Simulation summary

crystal; case; method; remark; stable net charge throughout the forbidden gap of the 4H polytype of SiC [e]
carbon substituted for silicon near the interface of SiO2 with the (11-20) face of 4H-SiC; 4.8 Å into the amorphous SiO2 from interface 2, at a site bonded to 4 O; HISS; "one site in one model; shallow levels aren't counted"; 0.00